cubic perovskite CuKF₃
functional: DFT (LDA)
average DOS within approximately ±0.4 eV of the Fermi level: 0.324 states/eV per atom

YPt9Ga2 in P4/mmm
functional: TM
average DOS within approximately ±0.4 eV of the Fermi level: 0.566 states/eV per atom

Pd₂B in Pnnm, substitutional Ni on the Pd site (Ni_Pd), x_Ni = 12.5%
functional: HSE12s
average DOS within approximately ±0.4 eV of the Fermi level: 0.209 states/eV per atom

YNiP in P63/mmc, neutral Ni-on-Y antisite (site 1 of 2), 36-atom cell
functional: DFT-r2SCAN
remark: doubtful: the average over energy may be far from the value at the Fermi level itself, and can even change the other way
average DOS within approximately ±0.4 eV of the Fermi level: 0.479 states/eV per atom

Ni₃PtCo₄ in Pmma
functional: DFT-HSE06
average DOS within approximately ±0.4 eV of the Fermi level: 0.340 states/eV per atom
spin polarization near the Fermi level: -40.90 %
largest on-site spin moment: 2.230 μ_B

Ni₃Ge in P6₃/mmc, neutral missing Ni atom (V_Ni), supercell size: 24 atoms
functional: DFT-r2SCAN
average DOS within approximately ±0.4 eV of the Fermi level: 0.813 states/eV per atom

Fe₃Ge in Pm3̄m, substitutional Ni on the Ge site (Ni_Ge), site fraction 1/8
functional: r²SCAN+rVV10
average DOS within approximately ±0.4 eV of the Fermi level: 0.546 states/eV per atom
spin polarization near the Fermi level: -21.13 %
largest on-site spin moment: 2.683 μ_B

Ir4ZnSn7 in Immm, close pair
functional: DFT-HSE06
average DOS within approximately ±0.4 eV of the Fermi level: 0.433 states/eV per atom

PdRu₃Sc₄ in P4/mmm, substitutional Cu on the Pd site (Cu_Pd), site fraction 1/4
functional: DFT-PBEsol
average DOS within approximately ±0.4 eV of the Fermi level: 0.544 states/eV per atom

Ti₆Zr₂Si₇Ge in Cm, neutral Zr antisite on the Ti site (Zr_Ti) (site 5 of 5), supercell size: 32 atoms
functional: OFR2
average DOS within approximately ±0.4 eV of the Fermi level: 0.386 states/eV per atom

BiIn₆Sb₂Se₃ in C2/m
functional: HSE12s+SOC
average DOS within approximately ±0.4 eV of the Fermi level: 0.290 states/eV per atom

InAu₃Sb₂ in Cmcm
functional: DFT-r2SCAN
average DOS within approximately ±0.4 eV of the Fermi level: 0.357 states/eV per atom

phi-In₂Ag
functional: DFT-r2SCAN
average DOS within approximately ±0.4 eV of the Fermi level: 0.379 states/eV per atom

Sc₈C₃Se₃O in R3̄m, neutral N interstitial (Nᵢ), supercell size: 30 atoms
functional: DFT-PBEsol
average DOS within approximately ±0.4 eV of the Fermi level: 0.296 states/eV per atom

Zr5Pb3O in P63/mcm, neutral Pb-on-Zr antisite (17-fold site), 36-atom cell
functional: DFT-HSE06
average DOS within approximately ±0.4 eV of the Fermi level: 0.393 states/eV per atom

MoW₂Nb in Immm
functional: SCAN+rVV10
average DOS within approximately ±0.4 eV of the Fermi level: 0.433 states/eV per atom